{"compound": "the gas-phase reaction Si2H6 → SiH3SiH2 + H", "method": "ωB97M(2)//PBE0-D3(BJ)", "remark": "not checked against measurements", "reaction enthalpy at 298 K [kJ/mol]": 374.3}
{"compound": "H3O⁺-mediated Si–C bond hydrolysis in Si(CH3)3–CH3 (low-k SiCOH cluster model) in aqueous solution", "system": "3 more waters included explicitly, 1 mol dm⁻³ etchant, proceeds dissociatively", "method": "ωB97M-V/SMD//B3LYP-D4", "remark": "this method missed its lab check; probably too high, as the hydronium must stay beside the bond", "Gibbs energy of the reactant complex relative to the separated reactants (25 °C) [kJ/mol]": 32.2, "Gibbs energy of the first transition state relative to the separated reactants (Si-C breaks and H transfer, 25 °C) [kJ/mol]": 155.8, "Gibbs energy of the intermediate relative to the separated reactants (with the bond broken and nothing in its place, 25 °C) [kJ/mol]": 127.5, "Gibbs energy of the second transition state relative to the separated reactants (Si-O forms and H transfer, 25 °C) [kJ/mol]": 133.0, "Gibbs energy of the product complex relative to the separated reactants (25 °C) [kJ/mol]": -55.0}
{"compound": "Sc-doped polar orthorhombic Hf0.5Zr0.5O2 (Pca2₁) with Sc on 6.25% of cation sites and charge-compensating vacancies on 1.56% of O sites", "system": "coherently strained (111) film, -2% biaxial, disorder represented by one Hf15Zr15Sc2O63 quasirandom cell, single ferroelectric domain, 1-axis long, 3-axis parallel to the fluorite-referenced polarization", "method": "DFT (LDA)", "remark": "not checked against measurements", "piezoelectric constant d33,f of a clamped film (along its normal) [pm/V]": -2.39}
{"compound": "4H-SiC", "space_group": "P63mc", "system": "Cl migration by the interstitial mechanism, path: the lowest for long-range travel within one plane, charge -1", "method": "DFT-r2SCAN", "remark": "a rival form or path lies close; not checked against measurements", "migration barrier at a hydrostatic volume change of -1.5% [eV]": 1.304, "migration barrier at a hydrostatic volume change of +1.5% [eV]": 1.247, "migration barrier at -2% biaxial strain in the (001) plane [eV]": 1.259, "migration barrier at +2% biaxial strain in the (001) plane [eV]": 1.273, "migration barrier at -1% strain under uniaxial stress along [100] in the most favourable orientation [eV]": 1.392, "migration barrier at +1% strain under uniaxial stress along [100] in the most favourable orientation [eV]": 1.343}